Computed values

Al3NbC4 (Cmmm)
functional: r²SCAN
electronic DOS in a window of about ±0.2 eV centered on the Fermi energy: 0.493 states/eV per atom

Pd2Si (P6_3/mmc, No. 194), under 6 GPa
functional: SCAN
electronic DOS in a window of about ±0.2 eV centered on the Fermi energy: 0.417 states/eV per atom

cubic Laves phase TaCo2
functional: LDA
electronic DOS in a window of about ±0.2 eV centered on the Fermi energy: 1.542 states/eV per atom
spin polarization P close to the Fermi level: -11.79 %
largest on-site spin moment: 0.234 μB

In2Ga3NAs4 (R3m)
functional: r²SCAN+rVV10
electronic DOS in a window of about ±0.2 eV centered on the Fermi energy: 0.075 states/eV per atom

TiFe2Pd (P4mm, No. 99)
functional: SCAN
remark: doubtful
electronic DOS in a window of about ±0.2 eV centered on the Fermi energy: 0.727 states/eV per atom
mean Fermi speed: 3.032 10⁵ m/s
spin polarization P close to the Fermi level: -40.45 %
largest on-site spin moment: 3.122 μB

PtPd3Ni2Si3 (Amm2, No. 38), +2% uniaxial strain parallel to [001]
functional: PBEsol
electronic DOS in a window of about ±0.2 eV centered on the Fermi energy: 0.210 states/eV per atom
strain energy: 2.493 meV/atom
uniaxial stress (+ tensile, − compressive): 3.062 GPa

Co6ZnGeC2 (P4/mmm, No. 123), under biaxial strain of -1.6% in the (001) plane
functional: r²SCAN
electronic DOS in a window of about ±0.2 eV centered on the Fermi energy: 0.601 states/eV per atom
strain energy: 7.963 meV/atom
average in-plane normal stress (+ tensile, − compressive): -7.942 GPa

LiFeP (P4/nmm, No. 129), -1.5% uniaxial strain parallel to [001]
functional: LDA
electronic DOS in a window of about ±0.2 eV centered on the Fermi energy: 0.506 states/eV per atom
strain energy: 1.195 meV/atom
uniaxial stress (+ tensile, − compressive): -1.785 GPa

NaBaInP2 (P-4m2, No. 115)
functional: PBEsol
remark: doubtful
electronic DOS in a window of about ±0.2 eV centered on the Fermi energy: 0.298 states/eV per atom

CaAgO2 (Cmme, No. 67), under uniaxial strain of +2.4% in the [001] direction, other dimensions fixed
functional: PBEsol
electronic DOS in a window of about ±0.2 eV centered on the Fermi energy: 0.181 states/eV per atom
strain energy: 2.935 meV/atom
uniaxial stress (+ tensile, − compressive): 3.357 GPa

MnNiAgAl (P4mm, No. 99)
functional: LAK
electronic DOS in a window of about ±0.2 eV centered on the Fermi energy: 0.550 states/eV per atom
mean Fermi speed: 3.984 10⁵ m/s
spin polarization P close to the Fermi level: -37.04 %
largest on-site spin moment: 3.699 μB

Pb2RuSnO6 (I4/m)
functional: PBE
electronic DOS in a window of about ±0.2 eV centered on the Fermi energy: 0.432 states/eV per atom
spin polarization P close to the Fermi level: -92.17 %
largest on-site spin moment: 1.394 μB

beta-Zr (Im-3m, No. 229)
functional: PBE
electronic DOS in a window of about ±0.2 eV centered on the Fermi energy: 1.753 states/eV per atom
mean Fermi speed: 3.870 10⁵ m/s

CuMg4P3 (P-6m2, No. 187), under 1 GPa
functional: PBE
electronic DOS in a window of about ±0.2 eV centered on the Fermi energy: 0.318 states/eV per atom

NiAl3 (R-3m, No. 166), +1.5% uniaxial strain parallel to [0001]
functional: PBE
electronic DOS in a window of about ±0.2 eV centered on the Fermi energy: 0.340 states/eV per atom
mean Fermi speed: 6.604 10⁵ m/s
strain energy: 1.511 meV/atom
uniaxial stress (+ tensile, − compressive): 2.110 GPa

MoTiN2 (P4/mmm, No. 123)
functional: revPBE
electronic DOS in a window of about ±0.2 eV centered on the Fermi energy: 0.582 states/eV per atom
mean Fermi speed: 5.479 10⁵ m/s

WMoN2 (P-3m1)
functional: LAK
electronic DOS in a window of about ±0.2 eV centered on the Fermi energy: 0.435 states/eV per atom
mean Fermi speed: 7.443 10⁵ m/s

TiWSi4 (Amm2), -1.2% uniaxial strain along [001]
functional: r²SCAN
electronic DOS in a window of about ±0.2 eV centered on the Fermi energy: 0.492 states/eV per atom
strain energy: 1.030 meV/atom
uniaxial stress (+ tensile, − compressive): -2.272 GPa

AuGaSn (I4mm, No. 107)
functional: PBE
electronic DOS in a window of about ±0.2 eV centered on the Fermi energy: 0.431 states/eV per atom
mean Fermi speed: 10.64 10⁵ m/s

RuNi (P4/mmm, No. 123)
functional: LDA
electronic DOS in a window of about ±0.2 eV centered on the Fermi energy: 1.356 states/eV per atom
mean Fermi speed: 3.763 10⁵ m/s

Co6Pd (C2/m), -3% biaxial strain in the (100) plane
functional: PBE
electronic DOS in a window of about ±0.2 eV centered on the Fermi energy: 1.040 states/eV per atom
spin polarization P close to the Fermi level: -68.93 %
largest on-site spin moment: 1.722 μB

Fe4RhCo3 (P4/mmm, No. 123)
functional: r²SCAN
electronic DOS in a window of about ±0.2 eV centered on the Fermi energy: 0.459 states/eV per atom
spin polarization P close to the Fermi level: -41.67 %
largest on-site spin moment: 3.187 μB

TaNi3Cu3Ga (Pmmm, No. 47), under 8 GPa
functional: optB88-vdW
electronic DOS in a window of about ±0.2 eV centered on the Fermi energy: 0.957 states/eV per atom

MnNiAgCd (P4mm, No. 99), at the lattice parameters of MnNiAgGa
functional: LAK
electronic DOS in a window of about ±0.2 eV centered on the Fermi energy: 0.395 states/eV per atom
mean Fermi speed: 5.814 10⁵ m/s
spin polarization P close to the Fermi level: -20.54 %
largest on-site spin moment: 3.968 μB

Fe2CoNi (Pmmm, No. 47), under biaxial strain of +2% in the (001) plane
functional: LDA
electronic DOS in a window of about ±0.2 eV centered on the Fermi energy: 1.635 states/eV per atom
mean Fermi speed: 2.048 10⁵ m/s
spin polarization P close to the Fermi level: 32.57 %
largest on-site spin moment: 1.850 μB
average in-plane normal stress (+ tensile, − compressive): 9.329 GPa

Hf2P (P-62m, No. 189)
functional: LDA
electronic DOS in a window of about ±0.2 eV centered on the Fermi energy: 0.673 states/eV per atom

CuMg4As3 (P-6m2, No. 187)
functional: rSCAN
electronic DOS in a window of about ±0.2 eV centered on the Fermi energy: 0.099 states/eV per atom

TaW4 (Fmmm, No. 69)
functional: vdW-DF-cx
electronic DOS in a window of about ±0.2 eV centered on the Fermi energy: 0.407 states/eV per atom

NaSrTa2O6 (Cmmm, No. 65), under biaxial strain of +1% in the (001) plane
functional: PBEsol
electronic DOS in a window of about ±0.2 eV centered on the Fermi energy: 0.165 states/eV per atom
strain energy: 2.276 meV/atom
average in-plane normal stress (+ tensile, − compressive): 2.579 GPa

Fe2PtNi5 (Pmmm, No. 47), -3% equibiaxial strain in (001), other strain components zero
functional: PBE
electronic DOS in a window of about ±0.2 eV centered on the Fermi energy: 0.806 states/eV per atom
spin polarization P close to the Fermi level: -58.38 %
largest on-site spin moment: 2.892 μB
strain energy: 32.51 meV/atom
average in-plane normal stress (+ tensile, − compressive): -15.54 GPa

YNbAs2Cl2 (P-6m2, No. 187)
functional: PBE+D3(BJ)
electronic DOS in a window of about ±0.2 eV centered on the Fermi energy: 0.742 states/eV per atom

Mn3Ga (P2_1/m, No. 11), +1% equibiaxial strain in (010), other strain components zero
functional: PBE
remark: doubtful: the run may have ended in a false, metastable or unconverged electronic or spin state
electronic DOS in a window of about ±0.2 eV centered on the Fermi energy: 0.809 states/eV per atom
largest on-site spin moment: 2.741 μB
measured: unstrained Mn3Ga (D0_22, I4/mmm): ordered moment 3.29 μB (for Mn, 2b site, total magnitude, tilted 21 deg from c-axis, neutron diffraction)